* Ti3Nb2Ru6Al [Pmm2], neutral Ti vacancy (next to 1 Al, 1 Nb, 8 Ru and 4 Ti), 24-atom cell, from the pure elements: DFT-PBEsol formation energy 3.58 eV
* titanium(II) selenide (TiSe) [Pnma], (110) facet, thickness t = 4.5 Å: DFT (LDA) work function Φ 4.20 eV
* Ni5In [Cmmm]: DFT-r2SCAN (remark: doubtful) heat of formation 0.00 eV/atom
* Sc2N [P63mc], (11-20) surface, 8.0 Å film: HISS N(E) within ~0.2 eV of EF 0.715 states/eV per atom
* CaAgCu4 [F-43m], neutral antisite silver on the calcium sublattice, cell size N_atoms = 24: DFT-r2SCAN N(E) within ~0.4 eV of EF 0.317 states/eV per atom
* Al5In3 [Amm2]: DFT-PBEsol mean atomic volume 20.7 A^3/atom
* CoPt2Cu(110) surface [P4/mmm], thickness t = 5.7 Å: DFT-PBEsol work function Φ 5.30 eV
* LaIrAl, slab cut parallel to the (010) plane, ca. 8 Å thick, in the ordered crystal's own setting, outermost Al sites occupied by Ga: DFT-PBEsol N(E) within ~0.2 eV of EF 0.730 states/eV per atom